Calculations on the C vacancy (V_C) near the SiO2/4H-SiC(1-100) interface (in 4H-SiC, 1.2 Å from interface 2, site coordinated by 4 Si) with r2SCAN (remark: one site in one model; not converged with the cell's size; the same calculation in HSE06 missed its lab check) yield a defect level (+2/0) above E_V of 4H-SiC of 1.04 eV. Calculations on a C dangling bond (backed by three Si) with added SH near the interface of Al2O3 on 4H-SiC(0001) (1.1 Å into the 4H-SiC from interface 2, the C face, (000-1), of 4H-SiC against Al2O3) with HISS (remark: one site in one model; the glass itself may hold the carrier; a lower structure may be missing; the passivant doesn't stay bonded at the defect; the defect moves or rebonds away from this site; its depth differs with its charge; the same calculation in HSE06 missed its lab check) yield a defect level (-1/-2) above E_V of 4H-SiC of 3.37 eV.